crystal	system	method	remark	result
slab model of the tetragonal Hf0.5Zr0.5O2 (101) surface (P42/nmc, free-standing, 6 cation layers)	indexed on a 3.6 × 3.6 × 5.2 Å cell, Hf and Zr in alternate planes, 1×2 cell, bare, doped with 2 Y for Hf and 1 O vacancy per 90 Å² cell, dopants in the outermost cation layer at the face with the lower vacuum level before doping	PBEsol on r²SCAN+rVV10 geometries	not checked against measurements; the doped film is only metastable	dopant solution energy (bixbyite Y2O3 consumed, monoclinic HfO2 formed) -0.933 eV per Y; change with doping in E_vac(high) − E_vac(low), with high and low denoting the faces as ranked before doping 0.36 eV
6-cation-layer free-standing (10-10) slab of hexagonal wurtzite AlN (P63mc)	3×2 cell, bare, doped with 1 Y for Al per 92 Å² cell, dopants in the outermost cation layer	PBEsol on r²SCAN+rVV10 geometries	not checked against measurements	solution energy (taking up rock-salt YN and giving off wurtzite AlN) -0.155 eV per Y; vacuum-level offset of the doped film minus that of the undoped film (dopant-side face relative to the opposite face) -0.83 eV
slab model of the tetragonal ZrO2 (101) surface (P42/nmc, free-standing, 6 cation layers)	indexed on a 3.6 × 3.6 × 5.2 Å cell, bare, doped with 1 Y for Zr and 1 interstitial H per 45 Å² cell, dopants in the second cation layer	r²SCAN+rVV10	not checked against measurements	Y incorporation energy (sources: bixbyite Y2O3 and H2O, sink: monoclinic ZrO2) -0.143 eV per Y; vacuum-level offset of the doped film minus that of the undoped film (dopant-side face relative to the opposite face) 0.31 eV
vacuum-separated HfO2 (001) slab containing 6 cation planes and constructed from the antipolar orthorhombic structure (space group Pbca)	indexed on a 10.0 × 5.2 × 5.0 Å cell, bare, doped with 2 Y for Hf and 1 O vacancy per 52 Å² cell, dopants in the middle layers	PBEsol on r²SCAN+rVV10 geometries	not checked against measurements; includes a rearrangement of a face	dopant solution energy (bixbyite Y2O3 consumed, monoclinic HfO2 formed) 0.313 eV per Y; vacuum-level step change abs(ΔE_vac(doped) − ΔE_vac(undoped)) 1.08 eV